Simulation summary

compound	space group	theory	result
Na₂C₆O₄Br₂·4H₂O	P1̄, No. 2	r2SCAN+rVV10	mean Bader basin volume (Na) 8.5 Å³; mean Bader basin volume (H) 2.0 Å³; mean Bader basin volume (C) 8.2 Å³; mean Bader basin volume (O) 17.5 Å³; mean Bader basin volume (Br) 31.8 Å³
Al2TeO6	P42/mnm	DFT-r2SCAN	mean Bader basin volume (Al) 3.2 Å³; mean Bader basin volume (Te) 8.2 Å³; mean Bader basin volume (O) 12.0 Å³
Au₂MgSr₂	P4/mbm, No. 127	DFT-r2SCAN	mean Bader basin volume (Sr) 20.3 Å³; mean Bader basin volume (Mg) 20.7 Å³; mean Bader basin volume (Au) 39.6 Å³
ordered Sr₂Ge₀.₅Si₀.₅	R3̄m, No. 166	DFT-r2SCAN	mean Bader basin volume (Sr) 24.6 Å³; mean Bader basin volume (Ge) 62.2 Å³; mean Bader basin volume (Si) 62.0 Å³
Ba₄SbAsCl₂	P2/m, No. 10	r2SCAN+rVV10	mean Bader basin volume (Ba) 30.6 Å³; mean Bader basin volume (Sb) 55.8 Å³; mean Bader basin volume (As) 48.3 Å³; mean Bader basin volume (Cl) 36.8 Å³
Mn₂WTa₃	P4/mmm, No. 123	DFT-r2SCAN	mean Bader basin volume (Ta) 14.7 Å³; mean Bader basin volume (W) 18.4 Å³; mean Bader basin volume (Mn) 14.1 Å³
VO2	C2/c	r2SCAN+U	mean Bader basin volume (V) 7.0 Å³; mean Bader basin volume (O) 13.5 Å³
V₃Cr₂TlS₈	Cm, No. 8	DFT-r2SCAN	mean Bader basin volume (Tl) 27.9 Å³; mean Bader basin volume (Cr) 9.6 Å³; mean Bader basin volume (V) 9.5 Å³; mean Bader basin volume (S) 22.9 Å³
Cs2TeO3	P321	r2SCAN+rVV10	mean Bader basin volume (Cs) 35.4 Å³; mean Bader basin volume (Te) 26.6 Å³; mean Bader basin volume (O) 18.8 Å³
V2O3F3	P1	r2SCAN+U	mean Bader basin volume (V) 6.7 Å³; mean Bader basin volume (O) 14.6 Å³; mean Bader basin volume (F) 13.5 Å³
LaMgInGe2	P3m1	DFT-r2SCAN	mean Bader basin volume (La) 23.7 Å³; mean Bader basin volume (Mg) 7.3 Å³; mean Bader basin volume (In) 26.5 Å³; mean Bader basin volume (Ge) 34.3 Å³
Ti₂ZrO	Cmmm, No. 65	DFT-r2SCAN	mean Bader basin volume (Zr) 17.3 Å³; mean Bader basin volume (Ti) 15.9 Å³; mean Bader basin volume (O) 10.2 Å³